Ra5Se4S [#71] was studied in r²SCAN+rVV10, where its nearest-neighbour bond length d(Ra–S) equals 3.32 Å and its nearest-neighbour bond length d(Ra–Se) equals 3.37 Å.
Within r²SCAN+rVV10, Hg2AsF6 [#12] is found to have a nearest-neighbour bond length d(As–F) of 1.74 Å and a shortest Hg–Hg bond length of 2.68 Å.
AgAu5Al4 [#71] was studied in r2SCAN, where its nearest-neighbour bond length d(Au–Al) equals 2.64 Å and its shortest Ag–Ag bond length equals 2.87 Å.
Within r²SCAN+rVV10, Cs2Cd3Te4 [Ibam] is found to have a nearest-neighbour bond length d(Cd–Te) of 2.81 Å and a nearest-neighbour bond length d(Cs–Te) of 3.91 Å.
C10H12CdCl2CuN4O7 [#2] was studied in r²SCAN+rVV10, where its nearest-neighbour bond length d(Cd–O) equals 2.26 Å and its nearest-neighbour bond length d(Cd–Cl) equals 2.55 Å.
Within r²SCAN+U+rVV10, Rb2GaTiBr6 [P21/c] is found to have a nearest-neighbour bond length d(Ti–Br) of 2.60 Å, a nearest-neighbour bond length d(Ga–Br) of 2.98 Å and a nearest-neighbour bond length d(Rb–Br) of 3.40 Å.
Within r2SCAN, Pa2ZnSi3 [P-6m2] is found to have a shortest Si–Si bond length of 2.34 Å, a nearest-neighbour bond length d(Zn–Si) of 2.34 Å and a nearest-neighbour bond length d(Pa–Si) of 3.00 Å.
Cs2AgHgCl6 [#139] was studied in r²SCAN+rVV10, where its nearest-neighbour bond length d(Hg–Cl) equals 2.41 Å, its nearest-neighbour bond length d(Ag–Cl) equals 2.46 Å and its nearest-neighbour bond length d(Cs–Cl) equals 3.72 Å.